When Rh substituting for Zn in Ag2ZnSiO4 (Pc) (substitution level 1/4) is calculated with r2SCAN, the substitution energy is 3.9 eV.
When Bi substituting for Sn in FrSnTe3 (P-1) (substitution level 1/6) is calculated with HSE06 (remark: doubtful: it includes the strain energy of another functional's geometry), the substitution energy is 1.0 eV.